Computed values

Formula & Space group & System & Theory & Result \\
\hline
GaZn$_3$Ni$_8$Co$_4$ & Pm$\bar{3}$m, #221 & - & DFT-r2SCAN & shear modulus 51 GPa; modulus of elasticity 140 GPa \\
MgPdC & C2/m & - & DFT-r2SCAN & mass density 5.78 g/cm3; energy above the lowest-energy combination of other phases 73 meV/atom; cohesion energy 4.88 eV per atom; density of states at the Fermi level 0.23 per eV per atom \\
RuIn$_2$SrO$_6$ & P$\bar{3}$m1, #164 & - & DFT-r2SCAN & V/N 12.1 Å³ per atom \\
BiCdAs & I2$_1$2$_1$2$_1$, #24 & - & r2SCAN+rVV10 & V/N 28.5 Å³ per atom \\
V$_9$Fe$_{10}$O$_{30}$ & P1, #1 & - & r2SCAN+U & net magnetization 0.71 μ_B/atom \\
Pd$_2$RuFe & I4/mmm, #139 & - & DFT-r2SCAN & max. atomic moment 3.39 Bohr magnetons; J$_s$ 1.21 T; magnitude of the spin polarization at the Fermi level 59 %; energy gain of the FM state over the most stable alternative spin configuration 42 meV per magnetic atom \\
calcium magnesium nitride (CaMg$_2$N$_2$) & P$\bar{3}$m1, #164 & (0001) surface & DFT-r2SCAN & γ$_{surf}$ 0.95 J/m^2 \\
BiPbCs & Pnma, #62 & - & DFT-HSE06 & calculated energy band gap 1.09 eV \\
Cd$_3$Na$_2$S$_6$ & P$\bar{4}$m2, #115 & - & r2SCAN+rVV10 & V/N 24.4 Å³ per atom \\
(010)-oriented SnInNaO$_4$ surface & P2$_1$/c, #14 & - & DFT-r2SCAN & γ$_{surf}$ 1.03 J/m^2 \\
MoBiSbSe$_5$ & P1, #1 & - & r2SCAN+rVV10 & net magnetization 0.00 μ_B/atom \\
AlMo & P4/nmm, #129 & no spin & DFT-r2SCAN & calculated energy band gap 0.00 eV \\
Al$_3$Mn$_{20}$C$_6$ & C2, #5 & - & DFT-r2SCAN & heat of formation -0.03 eV per atom \\
GaIn$_3$Rh$_2$Co$_6$Ti$_4$ & R$\bar{3}$m, #166 & - & DFT-r2SCAN & bulk modulus B 163 GPa \\
(111)-oriented Co$_4$H surface & Pm$\bar{3}$m, #221 & - & DFT-r2SCAN & vacuum work function 5.02 eV \\
FeCoGe2 & P6/mmm & - & DFT-r2SCAN & net magnetization 0.49 μ_B/atom \\
WMn$_4$O$_5$ & I4/m, #87 & - & r2SCAN+U & V/N 11.1 Å³ per atom \\
Mn$_5$W$_4$Ti & Cmmm, #65 & - & DFT-r2SCAN & heat of formation 0.05 eV per atom \\
Co$_4$Mn$_2$SiP & P4/mmm, #123 & - & DFT-r2SCAN & bulk modulus B 232 GPa \\
InMnF$_3$ & P2$_1$3, #198 & - & r2SCAN+U & net magnetization 0.00 μ_B/atom \\
Co$_2$MnB$_4$ & Immm, #71 & - & DFT-r2SCAN & magnetization μ_0M (r2SCAN) 0.00 T \\
PdFe$_3$Ba$_2$As$_4$ & Ibam, #72 & - & DFT-r2SCAN & max. atomic moment 2.90 Bohr magnetons; J$_s$ 0.00 T; magnitude of the spin polarization at the Fermi level 0.00 %; energy gain of the FM state over the most stable alternative spin configuration -230 meV per magnetic atom \\
Mn$_3$Hf$_2$SiH$_3$ & R3m, #160 & double counting: fixed, bands: r2scan, kelvin: 600 & r2SCAN+DMFT at 600 K with a fixed double counting, paramagnetic & gap in the paramagnetic DMFT spectral function 0.0 eV; largest dynamically screened local magnetic moment along a single axis in the paramagnetic phase (DMFT) 1.11 Bohr magnetons; largest equal-time local moment ⟨m_z²⟩^(1/2) from dynamical mean-field theory (DMFT) 2.22 Bohr magnetons \\
TiTa2AgZnSn2Ge & I4 & - & PET-OMat, harmonic, on a structure that the potential relaxed and DFT didn't & wavenumber of the lowest-lying q = 0 optical phonon computed with an ML potential (negative for an unstable mode) 20 1/cm; highest Γ-point phonon frequency without LO-TO splitting (machine-learning potential) 288 1/cm; minimum phonon frequency over cell-doubling q-points with a machine-learned interatomic potential (negative values denote imaginary frequencies) 9 1/cm; wavenumber of the largest imaginary mode from a machine-learned force field (written as negative, 0 if absent) 0 1/cm; upper limit of the phonon spectrum predicted by an ML potential 289 1/cm; ⟨ω$_{ph}$⟩ (ML potential) 140 1/cm \\